First-principles data

the surface reaction TaCl₅* + AlCl₂* ⟶ TaCl₄* + AlCl₃* on the Al-terminated Al₃Ta(110) slab was studied in harmonic transition-state theory on rev-vdW-DF2 (remark: this method missed its lab check on barriers), where its base-10 logarithm of the per-site forward rate constant in s⁻¹ at 200 °C and unit coverages equals 11.0, its base-10 logarithm of the per-site forward rate constant in s⁻¹ at 300 °C and unit coverages equals 11.2 and its base-10 logarithm of the per-site forward rate constant in s⁻¹ at 400 °C and unit coverages equals 11.3.

the reaction SiH2Cl* → SiHCl* + H* on Ru(0001) was studied in rev-vdW-DF2 (remark: not checked against measurements), where its reaction energy E_rxn, non-interacting separate adsorbates equals -0.21 eV.

the gas-phase dissociative electron attachment e⁻ + SiH3CH2SiH2Me → SiH2Me⁻ + CH2SiH3 (parent molecule: 1,3-disilabutane) was studied in PBE0-D3(BJ)//ωB97X-D3(BJ) (remark: not checked against measurements), where its thermodynamic threshold (T = 0 K) equals 2.65 eV.

Within harmonic transition-state theory on optB88-vdW//rev-vdW-DF2, the surface reaction SiF₃* → SiF₂* + F* on the Ni-terminated δ-Ni₂Si(100) surface (axes b < a < c) (remark: the same calculation in rev-vdW-DF2 missed its lab check on barriers) is found to have a log10 of the forward rate coefficient in s⁻¹ at 200 °C of 3.0, a log10 of the forward rate coefficient in s⁻¹ at 300 °C of 4.7, a log10 of the forward rate coefficient in s⁻¹ at 400 °C of 5.9 and a log10(k_rev/s⁻¹) at 300 °C, per site at unit coverages of 9.7.

The point defect N_O in ZrHfO₄ [Pc, #7] (polar orthorhombic phase, Hf and Zr in alternate (001) planes, charge +2, spin 1/2, on the O site with 2 Hf and 1 Zr at a mean 2.11 Å, about C1 symmetry, nucleus: Hf with 7 O at 2.07 to 2.28 Å, 3.1 Å from the atom with the most spin) was studied in r2SCAN on HSE06 geometries, where its atomic spin population (Voronoi partitioning) equals 0.009 electrons.

A free-standing 0.22 nm thick (110) film of W [Im-3m] (1 atomic layer) was studied in RPBE on rescaled r2SCAN geometries (remark: not checked against measurements), where its energy per atom relative to the bulk crystal at 0 K equals 3.204 eV/atom and its excess energy per unit nominal surface area at 0 K equals 3.55 J/m^2.

The point defect Hᵢ in Al₂Cu [I4/mcm, #140] (preferred site, H chemical potential from H₂(g)) was studied in r2SCAN+rVV10 on rescaled r2SCAN geometries (remark: not checked against measurements), where its dissolution energy neglecting zero-point vibrations equals 0.40 eV and its solution energy including r2SCAN zero-point energy equals 0.45 eV.

an intermediate of the gas-phase ligand exchange TaF5 + Al(CH3)3 → Ta(CH3)F4 + Al(CH3)2F (singlet, with both the old and the new bonds) was studied in PW6B95-D3(BJ)//ωB97X-D3(BJ) (remark: not checked against measurements), where its H − H(separated reactants) at 298 K equals -112.4 kJ/mol.

Within rev-vdW-DF2 on r2SCAN+rVV10 geometries, the reaction P-O + HF → P-F + H-O of one molecule with one P-O bond in phosphosilicate glass (P/Si molar ratio 0.125, simulated as Si₃₂P₄O₇₄) (single site chosen for a low-energy product: bond length 1.59 Å, P under attack with 4 O neighbors, departing O with 2 P neighbors and a bond angle of 132°) (remark: not checked against measurements; the glass is a bond-switching model) is found to have an energy of the unreacted molecule adjacent to the bond vs. the isolated molecule and guest-free glass of -0.65 eV.

The point defect C_Al in α-Al₂O₃ [R3̄c, #167] (ground-state configuration in each charge state) was studied in HSE06 (remark: the supercell may bias an open shell's anisotropy; not checked against measurements), where its slope of the defect formation energy versus biaxial strain in the (001) plane (tensile positive) for charge state 0 equals 151 meV/% and its ∂E_form/∂ε for [100] uniaxial loading with free lateral relaxation, tensile strain positive, charge 0 equals 53 meV/%.

an O vacancy near the interface of La-doped HfO2/SiO2 on Si(001) (0.2 Å into the amorphous HfO2 from interface 2, the first interface of SiO2 with HfO2) was studied in HISS (remark: one site in one model; one charge is only metastable; includes a wider rearrangement of the stack; a lower structure may be missing; the same calculation in HSE06 missed its lab check), where its E(+2/+1) − EV, with EV of Si equals 2.59 eV and its E(+2/0) − EV, with EV of Si equals 1.85 eV.

Within B3LYP-D4/C-PCM, the aqueous cleavage of the Si-N bond of Si(NHSiH3)2(NH2)-NH2 (a cluster model of silicon nitride) by H3PO4 (3 further explicit waters, etchant at 1 mol/L, associative path) (remark: this method missed its lab check; ωB97M-V's Si-N barriers are far below those from measured etch rates) is found to have a ΔG(lower → upper point) at T = 25 °C using the barrier-determining pair from ωB97M-V of 33.7 kJ/mol.